First-principles data

Within r2SCAN+rVV10, tetragonal (P42/nmc) HfO2 with Zr on 25% of the cation sites, with the dopants filling adjacent cation planes in turn, normal to the polar phase's a axis (stress-free, Hf24Zr8O64 cell) is found to have an average Born effective charge of Zr of 5.38 e, an average Born effective charge of Hf of 5.30 e and an average Born effective charge of O of -2.66 e.
monoclinic (P21/c) ZrO2 with N on 3.12% of the anion sites and H on 3.12% of the anion sites (supercell of Zr32O60N2H2, σ_ij = 0 for all components) was studied in r2SCAN+rVV10, where its average Born effective charge of Zr equals 5.26 e, its average Born effective charge of O equals -2.66 e, its average Born effective charge of N equals -3.30 e and its average Born effective charge of H equals -0.95 e.
tetragonal (P42/nmc) ZrO2 with S on 3.12% of the anion sites (supercell of Zr32O62S2, σ_ij = 0 for all components) was studied in r2SCAN+rVV10 (remark: the tetragonal cell is distorted, and is tetragonal only on average), where its average Born effective charge of Zr equals 5.39 e, its average Born effective charge of O equals -2.72 e and its average Born effective charge of S equals -1.85 e.
m-ZrO2 (P21/c) (film constrained in plane to the (101) net of the polar phase, biaxially strained by +1%, in its own energetically favored orientation) was studied in r2SCAN+rVV10, where its average Born effective charge of Zr equals 5.33 e and its average Born effective charge of O equals -2.67 e.
tetragonal (P42/nmc) ZrO2 with S on 6.25% of the anion sites (stress-free, Zr32O60S4 cell) was studied in r2SCAN+rVV10 (remark: the tetragonal cell is distorted, and is tetragonal only on average), where its average Born effective charge of Zr equals 5.38 e, its average Born effective charge of O equals -2.73 e and its average Born effective charge of S equals -1.99 e.
Zr-doped monoclinic HfO2 (P21/c, 50% of cation sites) with the dopants successively filling adjacent cation planes perpendicular to the a axis of the polar phase (supercell of Hf16Zr16O64, σ_ij = 0 for all components) was studied in r2SCAN+rVV10, where its average Born effective charge of Zr equals 5.27 e, its average Born effective charge of Hf equals 5.18 e and its average Born effective charge of O equals -2.61 e.